DFT results

- Cd2InSbTe2 [#31]: r2SCAN+rVV10 elastic shear modulus 16 GPa, modulus of elasticity in tension 43 GPa